Simulation summary

When the band of the bend of OH bonded to Hf and Si (mixed with the Si-O stretch of O bonded to Hf and Si; 2 modes per cell) at the reacting site after the step O-HfBr3* + NH3 → O-HfBr2(NH2)* + HBr (earlier: HfBr4 binds at O-H and loses Br as HBr) on α-cristobalite SiO2(101) surface with 4.9 single silanol groups per nm² (1.6 nm² surface cell) is calculated with DFT-PBEsol (remark: such values missed their lab check in r2SCAN+rVV10; another conformer than in r2SCAN+rVV10; the product may have lower forms), the intensity-weighted band centre (harmonic) is 1005 cm-1.